Computed values

We ran r²SCAN+rVV10 on a surface W atom (bonded to H and 10 W, and to C of the adsorbate; level with the adsorbate-free surface's top heavy atom; one of 5 alike) beside the adsorbed product of the step AlMe* → Al* + Me* (earlier: AlMe3 monomer dissociates at its bond to Me, then the fragment gives Me to the face) on clean W(110) (adsorbate coverage of 0.88 per nm²) (remark: the product may have lower forms) and found that its bond length W-H is 2.21 Å, its shortest bond length W-W is 2.70 Å, its longest bond length W-W is 3.15 Å and its bond length W-C (to the adsorbate) is 2.43 Å.